Computed values

- gas-phase reaction Rh(Me-amd)(CO)2 → Rh(CO)2 + Me-amd, Me-amd: N,N'-dimethylacetamidinato: a collision-limit estimate on PBE0-D3(BJ) (remark: not checked against measurements) log10(k∞,max/s⁻¹) at 200 °C -19.9, log10(k∞,max/s⁻¹) at 300 °C -12.8, log10(k∞,max/s⁻¹) at 400 °C -7.9
- gas-phase reaction [Ir(CO)4]2 → 2 Ir(CO)4: a collision-limit estimate on PBE0-D3(BJ) (remark: not checked against measurements; the dimer is a loose pair) log10(k∞,max/s⁻¹) at 200 °C -0.2, log10(k∞,max/s⁻¹) at 300 °C 3.3, log10(k∞,max/s⁻¹) at 400 °C 5.8
- the gas-phase reaction [Sr(NEt2)2]2 → 2 Sr(NEt2)2: a collision-limit estimate on PBE0-D3(BJ) (remark: not checked against measurements) log10(k∞,max/s⁻¹) at 200 °C -2.4, log10(k∞,max/s⁻¹) at 300 °C 1.9, log10(k∞,max/s⁻¹) at 400 °C 4.8
- gas-phase reaction HfCl4(py) → HfCl4 + pyridine, py: pyridine: a collision-limit estimate on ωB97M(2)//PBE0-D3(BJ) (remark: not checked against measurements) log10(k∞,max/s⁻¹) at 200 °C 6.7, log10(k∞,max/s⁻¹) at 300 °C 8.7, log10(k∞,max/s⁻¹) at 400 °C 10.0
- gas-phase reaction PdI2 → PdI + I: a collision-limit estimate on CCSD(T)//PBE0-D3(BJ) (remark: not checked against measurements) log10(k∞,max/s⁻¹) at 200 °C -4.4, log10(k∞,max/s⁻¹) at 300 °C -0.8, log10(k∞,max/s⁻¹) at 400 °C 1.6
- the gas-phase reaction TaF5(NH3) → TaF5 + NH3: a collision-limit estimate on PBE0-D3(BJ) (remark: not checked against measurements) log10(k∞,max/s⁻¹) at 200 °C 3.8, log10(k∞,max/s⁻¹) at 300 °C 6.1, log10(k∞,max/s⁻¹) at 400 °C 7.7
- gas-phase reaction AlCl(NMe2)2 → Al(NMe2)2 + Cl: a collision-limit estimate on CCSD(T)//PBE0-D3(BJ) (remark: not checked against measurements) log10(k∞,max/s⁻¹) at 200 °C -38.7, log10(k∞,max/s⁻¹) at 300 °C -28.9, log10(k∞,max/s⁻¹) at 400 °C -22.1
- the gas-phase reaction Mg(MeCp)2 → Mg(MeCp) + MeCp: a collision-limit estimate on ωB97M-V//PBE0-D3(BJ) (remark: not checked against measurements) log10(k∞,max/s⁻¹) at 200 °C -17.1, log10(k∞,max/s⁻¹) at 300 °C -10.6, log10(k∞,max/s⁻¹) at 400 °C -6.0
- the gas-phase reaction In(NMe2)2(OiPr) → In(NMe2)2 + OiPr: a collision-limit estimate on CCSD(T)//PBE0-D3(BJ) (remark: not checked against measurements; the program warned about an electronic state) log10(k∞,max/s⁻¹) at 200 °C -15.1, log10(k∞,max/s⁻¹) at 300 °C -8.9, log10(k∞,max/s⁻¹) at 400 °C -4.6
- gas-phase reaction Co(MeCp)2 → Co(MeCp) + MeCp: a collision-limit estimate on ωB97M(2)//PBE0-D3(BJ) (remark: not checked against measurements; far from the other functionals; a ground state's spin is unsure) log10(k∞,max/s⁻¹) at 200 °C -30.6, log10(k∞,max/s⁻¹) at 300 °C -21.7, log10(k∞,max/s⁻¹) at 400 °C -15.4
- gas-phase reaction Ga(OAc)3 → Ga(OAc)2 + OAc: a collision-limit estimate on ωB97M(2)//PBE0-D3(BJ) (remark: not checked against measurements) log10(k∞,max/s⁻¹) at 200 °C -29.8, log10(k∞,max/s⁻¹) at 300 °C -21.1, log10(k∞,max/s⁻¹) at 400 °C -15.0
- gas-phase reaction Ir(Me-amd)(cod) → Ir(cod) + Me-amd, Me-amd: N,N'-dimethylacetamidinato, cod: 1,5-cyclooctadiene: a collision-limit estimate on CCSD(T)//PBE0-D3(BJ) (remark: not checked against measurements; the program warned about an electronic state) log10(k∞,max/s⁻¹) at 200 °C -33.3, log10(k∞,max/s⁻¹) at 300 °C -23.9, log10(k∞,max/s⁻¹) at 400 °C -17.2
- gas-phase reaction TeCl(NiPr2) → TeCl + NiPr2: a collision-limit estimate on ωB97M-V//PBE0-D3(BJ) (remark: not checked against measurements; spin-orbit coupling is treated only roughly) log10(k∞,max/s⁻¹) at 200 °C -2.0, log10(k∞,max/s⁻¹) at 300 °C 1.7, log10(k∞,max/s⁻¹) at 400 °C 4.2
- gas-phase reaction BiH2I → BiH2 + I: a collision-limit estimate on ωB97M-V//PBE0-D3(BJ) (remark: not checked against measurements) log10(k∞,max/s⁻¹) at 200 °C -4.4, log10(k∞,max/s⁻¹) at 300 °C -0.9, log10(k∞,max/s⁻¹) at 400 °C 1.5
- gas-phase reaction [Pb(OtBu)2]2 → 2 Pb(OtBu)2: a collision-limit estimate on PBE0-D3(BJ) (remark: not checked against measurements) log10(k∞,max/s⁻¹) at 200 °C 1.8, log10(k∞,max/s⁻¹) at 300 °C 5.1, log10(k∞,max/s⁻¹) at 400 °C 7.4
- gas-phase reaction PH2(iBu) → PH2 + iBu: a collision-limit estimate on CCSD(T)//PBE0-D3(BJ) (remark: not checked against measurements) log10(k∞,max/s⁻¹) at 200 °C -12.8, log10(k∞,max/s⁻¹) at 300 °C -7.3, log10(k∞,max/s⁻¹) at 400 °C -3.3
- gas-phase reaction LaCl2(NH2) → LaCl2 + NH2: a collision-limit estimate on PBE0-D3(BJ) (remark: not checked against measurements) log10(k∞,max/s⁻¹) at 200 °C -27.2, log10(k∞,max/s⁻¹) at 300 °C -19.4, log10(k∞,max/s⁻¹) at 400 °C -13.9
- gas-phase reaction AsH2(CF3) → AsH2 + CF3: a collision-limit estimate on PBE0-D3(BJ) (remark: not checked against measurements) log10(k∞,max/s⁻¹) at 200 °C -9.7, log10(k∞,max/s⁻¹) at 300 °C -4.9, log10(k∞,max/s⁻¹) at 400 °C -1.5
- gas-phase reaction InCl2I → InCl2 + I: a collision-limit estimate on ωB97M(2)//PBE0-D3(BJ) (remark: not checked against measurements) log10(k∞,max/s⁻¹) at 200 °C -12.0, log10(k∞,max/s⁻¹) at 300 °C -7.0, log10(k∞,max/s⁻¹) at 400 °C -3.5
- gas-phase reaction GeH2Br2 → GeH2Br + Br: a collision-limit estimate on ωB97M-V//PBE0-D3(BJ) (remark: not checked against measurements) log10(k∞,max/s⁻¹) at 200 °C -18.6, log10(k∞,max/s⁻¹) at 300 °C -12.4, log10(k∞,max/s⁻¹) at 400 °C -8.1
- gas-phase reaction Al2Cl6 → 2 AlCl3: a collision-limit estimate on ωB97M-V//PBE0-D3(BJ) (remark: not checked against measurements) log10(k∞,max/s⁻¹) at 200 °C 4.1, log10(k∞,max/s⁻¹) at 300 °C 6.7, log10(k∞,max/s⁻¹) at 400 °C 8.4
- gas-phase reaction Zn(tfac)2 → Zn(tfac) + tfac, tfac: trifluoroacetylacetonato: a collision-limit estimate on CCSD(T)//PBE0-D3(BJ) (remark: not checked against measurements) log10(k∞,max/s⁻¹) at 200 °C -27.6, log10(k∞,max/s⁻¹) at 300 °C -19.0, log10(k∞,max/s⁻¹) at 400 °C -13.1
- gas-phase reaction TiBr(OMe)3 → Ti(OMe)3 + Br: a collision-limit estimate on ωB97M-V//PBE0-D3(BJ) (remark: not checked against measurements; unsure, as CCSD(T) disagrees) log10(k∞,max/s⁻¹) at 200 °C -17.7, log10(k∞,max/s⁻¹) at 300 °C -11.4, log10(k∞,max/s⁻¹) at 400 °C -6.9
- gas-phase reaction ZrCl3(OiPr) → ZrCl3 + OiPr: a collision-limit estimate on r2SCAN-D4//PBE0-D3(BJ) (remark: not checked against measurements) log10(k∞,max/s⁻¹) at 200 °C -34.4, log10(k∞,max/s⁻¹) at 300 °C -25.2, log10(k∞,max/s⁻¹) at 400 °C -18.7